Within DFT (PBEsol), wurtzite GaN with As on 4.17% of the anion sites (stress-free, Ga48N46As2 cell, single domain) (remark: not checked against measurements) is found to have an elastic constant C11 of 325 GPa, an elastic constant C12 of 122 GPa, an elastic constant C13 of 88 GPa, an elastic constant C33 of 363 GPa and an elastic constant C44 of 86 GPa.

Within hybrid DFT (HSE06), Ba/Ta co-substituted Pca2₁ Hf0.5Zr0.5O2 (Ba on 3.12% of cation sites, Ta on 6.25% of cation sites) (stress-free, one quasi-random Zr15Hf14Ta2BaO64 cell, single domain, axis 1 the long one and 3 along the polarization as counted from fluorite) (remark: not checked against measurements) is found to have an elastic constant C11 of 325 GPa, an elastic constant C22 of 387 GPa, an elastic constant C33 of 373 GPa, an elastic constant C23 of 128 GPa, an elastic constant C13 of 92 GPa and an elastic constant C12 of 128 GPa.

Within r2SCAN+rVV10, polar orthorhombic (Pca21) HfO2 with Y on 12.5% of the cation sites and compensating vacancies on 3.12% of the O sites ((001) film at -2% biaxial strain, one quasi-random Hf28Y4O62 cell, single domain, axis 1 the long one and 3 along the polarization as counted from fluorite) (remark: not checked against measurements) is found to have an elastic constant C11 of 407 GPa, an elastic constant C22 of 402 GPa, an elastic constant C33 of 428 GPa, an elastic constant C23 of 154 GPa, an elastic constant C13 of 142 GPa and an elastic constant C12 of 196 GPa.

Within DFT-LDA, Sr/Ta co-substituted Pca2₁ HfO2 (Sr on 6.25% of cation sites, Ta on 12.5% of cation sites) (stress-free, one quasi-random Hf26Ta4Sr2O64 cell, single domain, axis 1 the long one and 3 along the polarization as counted from fluorite) (remark: not checked against measurements) is found to have an elastic constant C11 of 380 GPa, an elastic constant C22 of 392 GPa, an elastic constant C33 of 398 GPa, an elastic constant C23 of 140 GPa, an elastic constant C13 of 131 GPa and an elastic constant C12 of 156 GPa.

Within DFT-LDA, polar orthorhombic (Pca21) ZrO2 with Ho on 6.25% of the cation sites and compensating vacancies on 1.56% of the O sites (stress-free, one quasi-random Zr30Ho2O63 cell, single domain, axis 1 the long one and 3 along the polarization as counted from fluorite) (remark: not checked against measurements) is found to have an elastic constant C11 of 381 GPa, an elastic constant C22 of 381 GPa, an elastic constant C33 of 370 GPa, an elastic constant C23 of 132 GPa, an elastic constant C13 of 131 GPa and an elastic constant C12 of 163 GPa.

Pca2₁ Hf0.25Zr0.75O2 with 6.25% Ga on cation sites, compensated by vacancies on 1.56% of O sites (stress-free, one quasi-random Zr23Hf7Ga2O63 cell, single domain, axis 1 the long one and 3 along the polarization as counted from fluorite) was studied in DFT-LDA (remark: not checked against measurements), where its elastic constant C11 equals 353 GPa, its elastic constant C22 equals 395 GPa, its elastic constant C33 equals 396 GPa, its elastic constant C23 equals 139 GPa, its elastic constant C13 equals 119 GPa and its elastic constant C12 equals 150 GPa.

wurtzite Zn0.67Mg0.33O with germanium substituted on 4.17% of cation sites and a compensating cation-vacancy concentration of 4.17% of cation sites (stress-free, one quasi-random Zn28Mg16Ge2O48 cell, single domain) was studied in DFT (r2SCAN) (remark: not checked against measurements), where its elastic constant C11 equals 184 GPa, its elastic constant C12 equals 104 GPa, its elastic constant C13 equals 88 GPa, its elastic constant C33 equals 156 GPa and its elastic constant C44 equals 42 GPa.

Within r2SCAN+rVV10, polar o-ZrO2 co-doped with cation-site Y (3.12%) and anion-site Cl (1.56%) (stress-free, one quasi-random Zr31YO63Cl cell, single domain, axis 1 the long one and 3 along the polarization as counted from fluorite) (remark: not checked against measurements) is found to have an elastic constant C11 of 363 GPa, an elastic constant C22 of 370 GPa, an elastic constant C33 of 357 GPa, an elastic constant C23 of 120 GPa, an elastic constant C13 of 103 GPa and an elastic constant C12 of 142 GPa.